Calculated properties

rev-vdW-DF2 gives the band of the skeletal bend at Si bonded to C, two O and Si (the 2nd highest in wavenumber of 3 such; one mode per cell) at the reacting site after the step Si-H* + SiPh(OMe)3 → Si-SiPh(OMe)2* + MeOH on H-terminated Si(100)-(2×1) (one H per dimer atom) (cell area 1.2 nm²) (remark: not checked against measurements; the product may have lower forms) an integrated IR absorption intensity per cell, polarised along the surface normal of 2.2 km/mol. PBEsol predicts that the band of the O-H stretch of OH bonded to Si and Zr (one mode per cell) at the reacting site before the step Zr-O-H* + Hf(NMe2)4 → Zr-O-Hf(NMe2)3* + HNMe2 (earlier: ZrCl4 binds at O-H and loses Cl as HCl, then H2O replaces the grafted group's Cl with OH, releasing HCl (three times)) on α-cristobalite SiO2(101) with 4.9 single silanols per nm² (1.6 nm² cell) (remark: not checked against measurements; rough, from few k-points) has an integrated IR absorption intensity per cell, summed over both in-plane polarisations of 160 km/mol. PBEsol predicts that the band of the O-H stretch of hydrogen-bonded OH bonded to Ga and In (the higher in wavenumber of 2 such; one mode per cell) at the reacting site after the step O-H* + O-WF5* → (O)2WF4* + HF (earlier: WF6 binds at O-H and loses F as HF) on amorphous InGaZnO4 with 6.9 OH per nm² (1.2 nm² cell) (remark: not checked against measurements; one small patch, and a learned potential made the glass; the product may have lower forms) has an integrated IR absorption intensity per cell, polarised along the surface normal of 84 km/mol. rev-vdW-DF2 predicts that the band of the antisymmetric Si-C stretch of CH3 bonded to Si (mixed with the Al-O stretch of OH bonded to two Al; rock of CH3 bonded to Si; 2 modes per cell) at the reacting site before the step O-SiMe3* + ZnEt2 → O-ZnEt* + SiMe3Et (earlier: SiMe3(NMe2) binds at O-H and loses NMe2 as HNMe2) on hydroxylated (0001) surface of α-Al2O3 at a bridging OH coverage of 15.3 nm⁻² (cell area 1.4 nm²) (remark: not checked against measurements) has an integrated IR absorption intensity per cell, polarised along the surface normal of 3.9 km/mol. r²SCAN+rVV10 gives the band of the antisymmetric deformation of SiH3 bonded to Ge (4 modes per cell) at the reacting site after the step Si2H6(g) → SiH3* + SiH3* (at the two atoms of one dimer (bare Ge and bare Ge)) on otherwise H-terminated Ge(001)-2×1 (cell area 2.6 nm²) (remark: not checked against measurements; the product may have lower forms) an integrated IR absorption intensity per cell, polarised along the surface normal of 7.9 km/mol. r²SCAN+rVV10 predicts that the band of the skeletal bend at C bonded to O and W (mixed with the skeletal bend at C bonded to O, two Ru and W; skeletal bend at W bonded to five C and four Ru; the lower in wavenumber of 2 such; 2 modes per cell) at the reacting site after the step W(CO)6 → W(CO)5* + CO* on Ru(0001) with no preadsorbed species (cell area 1.0 nm²) (remark: not checked against measurements; the product may have lower forms) has an integrated IR absorption intensity per cell, polarised along the surface normal of 0.5 km/mol. r²SCAN+rVV10 gives the band of the Si-H stretch of SiH bonded to three Mo (one mode per cell) at the reacting site before the step Cl* + SiH3* → SiH3Cl (earlier: SiH3Cl dissociates at its bond to Cl) on Mo(110) with no preadsorbed species (cell area 1.1 nm²) (remark: not checked against measurements) an integrated IR absorption intensity per cell, polarised along the surface normal of 32 km/mol. r²SCAN+rVV10 gives the band of the antisymmetric Si-C stretch of CH3 bonded to Si (mixed with the antisymmetric Si-N stretch of N bonded to three Si; the higher in wavenumber of 2 such; one mode per cell) at the reacting site after the step N-H* + SiMe3(NMe2) → N-SiMe3* + HNMe2 on amorphous Si3N4 slab bearing 4.3 NH2 and 4.3 NH per square nanometer of surface (cell area 1.2 nm²) (remark: not checked against measurements; one small patch, and a learned potential made the glass; the product may have lower forms; less sure, as it couples to atoms that were held) an integrated IR absorption intensity per cell, polarised along the surface normal of 0.5 km/mol.